DFT results

Ru-Al compound Ru2Al3 (space group I4/mmm), aluminum self-interstitial by RPBE + transition-state theory with r2SCAN vibrations (remark: the same calculation in r2SCAN missed its lab check on diffusion in compounds; the barrier is too low for transition-state theory; uses lower magnetic states in which it wasn't relaxed) -> log10 D_defect (cm²/s) at 300 °C, in-plane (⊥ c) -3.5